First-principles data

Calculations on beta-NaFeO2-type LiInSe2 (-1% equibiaxial strain in (010)) with WC yield a harmonic mean of the directional hole effective masses of 0.477 m₀, a strain energy of 0.801 meV per atom and a ⟨σ∥⟩ (tension positive) of -0.483 GPa. With mBJ, we obtain for Ga2PAs in Pmn21 (+1% biaxial strain in the (001) plane) a harmonic mean of the directional hole effective masses of 0.247 m₀. Calculations on BAl2N3 in P63mc with DFT-PBEsol yield a harmonic mean of the directional hole effective masses of 0.777 m₀. Calculations on monoclinic La2YAlO6 in C2/m (lattice parameters set to La2ScAlO6 values) with DFT-PBEsol yield a harmonic mean of the directional hole effective masses of 1.348 m₀. Calculations on orthorhombic ZnGeP2 in Pna21 with PBE+D3 yield a harmonic mean of the directional hole effective masses of 0.224 m₀. As measured, ZnGeP2 (chalcopyrite, I-42d) has a hole mass of 0.5 m_e. Calculations on BaSrZrPbO6 in Pmmm (on the lattice of BaSrZrTiO6) with DFT-PBE yield a harmonic mean of the directional hole effective masses of 1.093 m₀. With DFT-PBEsol, we obtain for monoclinic Zn6S2Se3Te in Cm (uniaxial [010] strain of -3.6%, laterally clamped) (remark: doubtful) a harmonic mean of the directional hole effective masses of 0.450 m₀. With rev-vdW-DF2, we obtain for SiC in P-6m2 (+2.4% biaxial strain in the (0001) plane) (remark: doubtful) a harmonic mean of the directional hole effective masses of 0.717 m₀. Experimentally, unstrained SiC (6H, P63mc) has a hole mass of 1 m_e. With DFT-PBEsol, we obtain for monoclinic ScGaAl6N8 in C2/m (+0.75% equibiaxial strain in (100)) a harmonic mean of the directional hole effective masses of 0.522 m₀, a strain energy of 1.284 meV per atom and a ⟨σ∥⟩ (tension positive) of 3.198 GPa. With DFT (LDA), we obtain for orthorhombic SrPbTi2O6 in Pmm2 (remark: doubtful) a harmonic mean of the directional hole effective masses of 1.424 m₀. Calculations on tetragonal GeSi5N8 in I-4 (ε_biax = +4.5% in the (100) plane, all other strains zero) with r2SCAN+D3(BJ)-ATM (remark: doubtful) yield a harmonic mean of the directional hole effective masses of 1.429 m₀. With DFT-PBE, we obtain for Mg2CdZn2O5 in R3m (+2% uniaxial strain along [11-20]) a harmonic mean of the directional hole effective masses of 0.927 m₀, a strain energy of 1.425 meV per atom and an applied uniaxial stress (σ > 0 for tension) of 1.892 GPa.